With PBEsol on HSE06 geometries, we obtain for Ga on the As site adjacent to a N dopant on an As site (GaAs–NAs) in ZB GaAs (charge 0, spin 1, about Cs symmetry, nucleus: As with 4 Ga at 2.45 to 2.47 Å, 4.02 Å from the atom with the most spin, mean of 2 alike, the lower in isotropic coupling's size of 2 such) (remark: the ground state is unsure; the isotropic part lacks core polarization; in a test radical the isotropic part was over 25% off the all-electron value) a ⁷⁵As isotropic hfcc of 20.2 MHz and an axial hyperfine interaction parameter b for ⁷⁵As (where A∥ = a + 2b) of 7.38 MHz.